- amorphous phase of InGaZnO₄ (270 K/ps quench), Zn atom (bonded to 3 O; to 4 O without the defect; 1.74 Å from the defect) at an O vacancy (charge 0; the missing O was bonded to 2 In and 1 Zn; nearest metals Zn at 1.7 Å, In at 1.8 Å, In at 2.3 Å, Ga at 3.2 Å and Ga at 3.2 Å): HSE06 on r2SCAN geometries (remark: such values missed their lab check; a learned potential made the glass) ⁶⁷Zn quadrupolar coupling constant C_Q 12.9 MHz
- amorphous In-Zn oxide (In:Zn = 1:3), Zn atom (bonded to 4 O; 2.49 Å from the defect) at interstitial H (charge +1; as a hydroxyl; nearest metals Zn at 2.5 Å, Zn at 2.5 Å, Zn at 2.5 Å, Zn at 2.6 Å and Zn at 2.7 Å): r2SCAN (remark: such values missed their lab check; a learned potential made the glass) ⁶⁷Zn quadrupolar coupling constant C_Q -22.9 MHz, EFG tensor asymmetry 0.53